Calculated properties

Within r²SCAN-L, Hf4TaSe10 in P-3m1 is found to have a density of states within about 0.4 eV of the Fermi energy of 0.224 states/eV per atom.
ZrTi6N7 in R-3m was studied in r²SCAN, where its density of states within about 0.4 eV of the Fermi energy equals 0.394 states/eV per atom.
As substituting for Si (5-fold site) in LaFeSi2 in Cmcm (1 in 16) was studied in PBEsol, where its density of states within about 0.4 eV of the Fermi energy equals 0.609 states/eV per atom.
A neutral vacant Cr site (Va_Cr) in V-Mo-Cr compound V2MoCr in #123 (32-atom cell) was studied in r²SCAN+rVV10, where its density of states within about 0.4 eV of the Fermi energy equals 0.925 states/eV per atom.
Within PBEsol, a neutral Sc-on-Ir antisite defect (Sc_Ir) in Sc-Ir-Cu compound Sc2IrCu in #225 (32-atom cell) is found to have a density of states within about 0.4 eV of the Fermi energy of 0.647 states/eV per atom.
Within r²SCAN, a neutral vacant Si site (Va_Si) (site 4 of 5) in niobium molybdenum silicide Nb5Mo5Si6 in #1 (32-atom cell) is found to have a density of states within about 0.4 eV of the Fermi energy of 0.574 states/eV per atom.
Within PBEsol, Mn substituting for Nb (Mn_Nb) in Nb-Au compound NbAu2 in #191 (1 in 9) is found to have a density of states within about 0.4 eV of the Fermi energy of 0.388 states/eV per atom, a spin polarization near the Fermi level of 6.66 % and a highest spin moment of any atom of 3.865 μ_B.
Within BLYP, a neutral H interstitial defect (H_i) in strontium lanthanum silver germanide SrLaAg2Ge2 in #164 (24-atom cell) is found to have a density of states within about 0.4 eV of the Fermi energy of 0.514 states/eV per atom.
Within r²SCAN, MnCo2Ga3 in P4/mmm is found to have a density of states within about 0.4 eV of the Fermi energy of 0.479 states/eV per atom, a spin polarization near the Fermi level of -18.14 % and a highest spin moment of any atom of 3.333 μ_B.
A neutral Br vacancy in RuBr3 in P63/mcm (24-atom cell) was studied in HSE06 (remark: doubtful: the run may have ended in a false, metastable or unconverged electronic or spin state), where its density of states within about 0.4 eV of the Fermi energy equals 0.234 states/eV per atom.
the Ru-Ni-Al compound Ru2NiAl2 in #107 was studied in MGGAC, where its density of states within about 0.4 eV of the Fermi energy equals 0.961 states/eV per atom.
Within r²SCAN+SOC, the La-Pd-Ag compound La4PdAg3 in #25 is found to have a density of states within about 0.4 eV of the Fermi energy of 0.925 states/eV per atom.
Within r²SCAN, a neutral Si-on-Zn antisite defect (Si_Zn) (site 2 of 3) in lanthanum zinc aluminum silicide La2Zn4Al3Si in #115 (40-atom cell) is found to have a density of states within about 0.4 eV of the Fermi energy of 0.259 states/eV per atom.
In substituting for Sn (In_Sn) in VSnS2Se2 in #164 (1 in 4) was studied in LDA, where its density of states within about 0.4 eV of the Fermi energy equals 0.527 states/eV per atom, its spin polarization near the Fermi level equals 39.27 %, its net spin magnetic moment per cell equals 3.407 μ_B and its highest spin moment of any atom equals 0.926 μ_B.
Within r²SCAN, Nb substituting for Co (Nb_Co) in L12-ordered CoPt3 (25% Nb) (remark: doubtful: the run may have ended in a false, metastable or unconverged electronic or spin state) is found to have a density of states within about 0.4 eV of the Fermi energy of 0.934 states/eV per atom, a spin polarization near the Fermi level of -38.99 %, a net spin magnetic moment per cell of 9.579 μ_B and a highest spin moment of any atom of 2.270 μ_B.
A neutral vacant Cu site (Va_Cu) in Ag-Cu-Al compound AgCuAl3 in #107 (45-atom cell) was studied in SG4 (remark: doubtful), where its density of states within about 0.4 eV of the Fermi energy equals 0.346 states/eV per atom.
Within r²SCAN, Si substituting for Ga (Si_Ga) in Ba-Mg-Ga compound Ba2Mg2Ga in #2 (1 in 6) is found to have a density of states within about 0.4 eV of the Fermi energy of 0.588 states/eV per atom.
the zirconium antimonide Zr3Sb4 in #139 was studied in LDA, where its density of states within about 0.4 eV of the Fermi energy equals 0.559 states/eV per atom.
Ir substituting for Rh (Ir_Rh) in Rh-Co-Ni-Al compound RhCo2Ni3Al6 in #99 (1 in 4) was studied in LDA, where its density of states within about 0.4 eV of the Fermi energy equals 0.459 states/eV per atom and its highest spin moment of any atom equals 0.004 μ_B.
Within PBEsol, Li substituting for Ag (Li_Ag) in Pd-Au-Ag compound PdAu4Ag4 in #139 (1 in 12) is found to have a density of states within about 0.4 eV of the Fermi energy of 0.252 states/eV per atom.
A neutral Al-on-Ga antisite defect (Al_Ga) in Cr-Ga-Al compound CrGaAl2 in #139 (32-atom cell) was studied in HSE06, where its density of states within about 0.4 eV of the Fermi energy equals 0.220 states/eV per atom, its net spin magnetic moment per cell equals 0.014 μ_B and its highest spin moment of any atom equals 3.306 μ_B.
Within AM05, Ta3Cr in P4/mmm is found to have a density of states within about 0.4 eV of the Fermi energy of 1.150 states/eV per atom.
Within r²SCAN, a neutral vacant Nb site (Va_Nb) in titanium niobium germanide TiNb2Ge2 in #127 (30-atom cell) is found to have a density of states within about 0.4 eV of the Fermi energy of 0.445 states/eV per atom.
Within r²SCAN, Al substituting for Ni (Al_Ni) in lanthanum nickel antimonide LaNiSb2 in #129 (25% Al) is found to have a density of states within about 0.4 eV of the Fermi energy of 0.536 states/eV per atom.
A neutral vacant Pd site (Va_Pd) in zirconium palladium telluride ZrPdTe4 in #164 (24-atom cell) was studied in r²SCAN+rVV10, where its density of states within about 0.4 eV of the Fermi energy equals 0.526 states/eV per atom.
Ni substituting for Zn (Ni_Zn) (site 3 of 3) in magnesium lanthanum zinc silicide MgLa2Zn4Si3 in #115 (6.25% Ni) was studied in HSE06, where its density of states within about 0.4 eV of the Fermi energy equals 0.208 states/eV per atom.
the Ir-Rh-Cu compound Ir3Rh2Cu2 in #44 was studied in BLYP, where its density of states within about 0.4 eV of the Fermi energy equals 1.092 states/eV per atom.
Ca substituting for Sr (Ca_Sr) in SrNi2Si2N in #139 (1 in 5) was studied in SOGGA11, where its density of states within about 0.4 eV of the Fermi energy equals 0.359 states/eV per atom.
Within optB88-vdW, Ta substituting for Nb (Ta_Nb) (site 1 of 3) in Nb3V2C2N3 in #156 (1 in 12) is found to have a density of states within about 0.4 eV of the Fermi energy of 0.517 states/eV per atom.
Within LDA, AlB2-type ZrB2 is found to have a density of states within about 0.4 eV of the Fermi energy of 0.103 states/eV per atom.
Within OFR2, Cd substituting for Ge in β-MoGe2 in I4/mmm (10% Cd) is found to have a density of states within about 0.4 eV of the Fermi energy of 0.399 states/eV per atom.
Within PBEsol, a neutral N interstitial defect (N_i) in Sr10Si10O in #12 (42-atom cell) is found to have a density of states within about 0.4 eV of the Fermi energy of 0.277 states/eV per atom.